Formula & Case & Method & Remark & ΔE_ads for the molecularly adsorbed state (negative = stable) [eV] \\
\hline
clean (110) surface of tungsten & Mo(CO)6 adsorbed on a full inhibitor layer of isopropanol (bound by iPrOH → C3H7O* + ½ H2; 4.0 per nm²), less one molecule per cell,, cell footprint 1.48 nm² & r²SCAN+rVV10 & not checked against measurements; it binds more strongly between the inhibitors & -0.45 \\
amorphous SiO2 with 4.1 OH/nm² & Mo(CO)6 adsorbed on a full inhibitor layer of acetic acid (bound by AcOH + OH* → C2H3O2* + H2O; 3.4 per nm²), cell footprint 1.45 nm² & ωB97M-V//r²SCAN+rVV10 & not checked against measurements; one patch of a glass that a learned potential made; the slab has a lower form & -0.75 \\
clean (110) surface of molybdenum & 1,3-dimethylimidazol-2-ylidene adsorbed, cell footprint 1.12 nm² & optB88-vdW//r²SCAN+rVV10 & not checked against measurements & -3.25 \\
bare TiN(100) & RuO4 adsorbed on a full inhibitor layer of thiophene (bound by thiophene → C4H3S* + ½ H2; 3.9 per nm²), 1.78 nm² cell & r²SCAN+rVV10 & not checked against measurements; its electronic state is in doubt & -4.23 \\
amorphous HfO2 with 6.7 OH/nm² & butylphosphonic acid adsorbed, cell footprint 1.19 nm² & ωB97M-V//r²SCAN+rVV10 & not checked against measurements; one patch of a glass that a learned potential made & -2.15 \\
a-Si3N4 with 4.3 NH2/nm² and 4.3 NH/nm² & butylsilane adsorbed, cell footprint 1.16 nm² & optB88-vdW//r²SCAN+rVV10 & not checked against measurements; one patch of a glass that a learned potential made; the slab has a lower form & -0.81 \\
clean (0001) surface of ruthenium & bis(2,4-dimethylpentadienyl)ruthenium adsorbed on a full inhibitor layer of bis(dimethylamino)dimethylsilane (bound by SiMe2(NMe2)2 → SiC6H17N2* + ½ H2; 1.9 per nm²), cell footprint 1.57 nm² & optB88-vdW//r²SCAN+rVV10 & not checked against measurements & -0.94 \\
clean (111) surface of copper & trimethoxy(propyl)silane adsorbed, cell footprint 1.48 nm² & r²SCAN+rVV10 & - & -1.28 \\
amorphous Al2O3 with 7.2 OH/nm² & Ge2H6 adsorbed, cell footprint 1.11 nm² & HSE06-D3(BJ)//r²SCAN+rVV10 & not checked against measurements; includes a surface proton's move; one patch of a glass that a learned potential made; the slab has a lower form & -0.76 \\
NiSi(010) (bare, space group Pnma, shortest axis b) & tricarbonyl(trimethylenemethane)ruthenium adsorbed, cell footprint 1.13 nm² & r²SCAN+rVV10 & not checked against measurements; a lower, reacted state exists; the adsorbed molecule has a nearly broken bond; the slab has a lower form & -1.98 \\